Computed values

monoclinic Pd3Ni5 (#6), cobalt on the palladium site (next to 4 Ni and 8 Pd), 16.7% Co by PBEsol -> near-Fermi-level density of states (DOS, window half-width ≈ 0.4 eV) 1.566 states/eV per atom, spin polarisation of the electronic states near the Fermi level -68.40 %, net spin magnetization integrated over the cell 10.27 Bohr magnetons, largest local spin magnetic moment μ_spin 1.929 Bohr magnetons
rhombohedral RuCuAl4 (#166), neutral missing copper atom, 24-atom cell by rev-vdW-DF2 -> near-Fermi-level density of states (DOS, window half-width ≈ 0.4 eV) 0.388 states/eV per atom
TiSi2-type titanium digermanide, tantalum on the titanium site, 12.5% Ta by optB88-vdW -> near-Fermi-level density of states (DOS, window half-width ≈ 0.4 eV) 0.364 states/eV per atom
rhombohedral ordered Sn0.25Ge0.125Si0.625 (#160), neutral silicon on the germanium site, 32-atom cell by r²SCAN -> near-Fermi-level density of states (DOS, window half-width ≈ 0.4 eV) 0.044 states/eV per atom
monoclinic Ta3Nb4VC2N6 (#8) by r²SCAN -> near-Fermi-level density of states (DOS, window half-width ≈ 0.4 eV) 0.348 states/eV per atom, excess enthalpy over a mechanical mixture of Cm Ta3Nb4VN8 and Cm Ta3Nb4VC8 -22.23 meV per atom
L10 CoPd by PBE -> near-Fermi-level density of states (DOS, window half-width ≈ 0.4 eV) 1.259 states/eV per atom, spin polarisation of the electronic states near the Fermi level -77.35 %, largest local spin magnetic moment μ_spin 1.999 Bohr magnetons, isotropically averaged Drude plasma energy 6.578 eV, ħω_p,ab 6.593 eV, c-axis Drude plasma frequency 6.547 eV [measured: CoPd (phase not stated): ordered moment = 2 μB (for Co, neutron diffraction)]
orthorhombic TaMo3S8 (#25), neutral missing sulfur atom (site 1 of 4), 24-atom cell by GFN1-xTB (tight binding) (remark: doubtful: it relaxed to a cell whose proportions differ from the given one's by over 8%) -> near-Fermi-level density of states (DOS, window half-width ≈ 0.4 eV) 0.374 states/eV per atom
orthorhombic Nb4TaC4N (#38) by LDA -> near-Fermi-level density of states (DOS, window half-width ≈ 0.4 eV) 0.682 states/eV per atom
trigonal RuIrBr6 (#162), iodine on the bromine site, 1 in 18 by PBEsol -> near-Fermi-level density of states (DOS, window half-width ≈ 0.4 eV) 0.398 states/eV per atom
orthorhombic CoNiIrSi6 (#44) by LDA -> near-Fermi-level density of states (DOS, window half-width ≈ 0.4 eV) 0.267 states/eV per atom
monoclinic ZrTi2FeNi2 (#11) by PBEsol -> near-Fermi-level density of states (DOS, window half-width ≈ 0.4 eV) 0.762 states/eV per atom
Pt6NiPdSi8 (Pm) by PBEsol -> near-Fermi-level density of states (DOS, window half-width ≈ 0.4 eV) 0.257 states/eV per atom, excess enthalpy over a mechanical mixture of Pmc21 Pt3NiSi4 and Pmc21 Pt3PdSi4 1.144 meV per atom